Simulation summary

| Formula | Space group | Functional | Remark | Result |
|---|---|---|---|---|
| BeHgGe2P4 | I-4 | DFT-PBEsol | - | hole mass (harmonic mean over directions) 0.191 m_e |
| cubic MgHfIrGa | F-43m | DFT-PBEsol | - | hole mass (harmonic mean over directions) 0.537 m_e; shear modulus (Hill average) 53.08 GPa; Young's modulus (Hill average) 143.2 GPa; elastic constant C11 180.4 GPa; elastic constant C12 146.7 GPa |
| rhombohedral Cd2Hg2ZnS5 | R3m | r2SCAN+D3(BJ)-ATM+SOC | - | hole mass (harmonic mean over directions) 0.404 m_e |
| tetragonal LaBiO2I2 | P4mm | DFT-PBEsol | - | hole mass (harmonic mean over directions) 0.667 m_e; shear modulus (Hill average) 17.52 GPa; Young's modulus (Hill average) 42.84 GPa; elastic constant C11 99.14 GPa; elastic constant C12 29.57 GPa |
| Zn6TeS4Se | Cm | AK13 | - | hole mass (harmonic mean over directions) 0.604 m_e |
| Sr4SnTe5 | I4/mmm | r2SCAN+SOC | - | hole mass (harmonic mean over directions) 0.140 m_e |
| tetragonal Sc2MoO6 | I-42m | TM | - | hole mass (harmonic mean over directions) 1.938 m_e |
| monoclinic BeAlSiP3 | Cc | r2SCAN+D3(BJ) | - | hole mass (harmonic mean over directions) 0.448 m_e |
| monoclinic Sr2ZrTiO6 | Pm | AM05 | - | hole mass (harmonic mean over directions) 2.842 m_e |
| rhombohedral PtPbF6 | R-3 | DFT (LDA) | - | hole mass (harmonic mean over directions) 2.134 m_e |
| trigonal LiAlS2 | P3m1 | DFT (LDA) | - | hole mass (harmonic mean over directions) 0.807 m_e |
| KScTe2 | P63/mmc | DFT-PBEsol | - | hole mass (harmonic mean over directions) 0.296 m_e; shear modulus (Hill average) 19.26 GPa; Young's modulus (Hill average) 48.32 GPa; elastic constant C11 58.61 GPa; elastic constant C12 21.18 GPa |
| Na2AgAsO4 | I-4 | DFT-r2SCAN | - | hole mass (harmonic mean over directions) 2.487 m_e |
| Zn5S2SeTe2 | Cm | DFT-PBEsol | doubtful | hole mass (harmonic mean over directions) 0.240 m_e |
| orthorhombic Mg2Cd2HgTe5 | Imm2 | DFT-PBEsol | - | hole mass (harmonic mean over directions) 0.232 m_e; shear modulus (Hill average) 12.90 GPa; Young's modulus (Hill average) 34.87 GPa; Poisson's ratio (Hill average) 0.351; longitudinal speed of sound in a polycrystal 3.213 km/s |
| monoclinic Ga6P3SbAs2 | Cm | DFT-PBEsol | doubtful: the gap is so narrow that the bands may be inverted | hole mass (harmonic mean over directions) 0.132 m_e |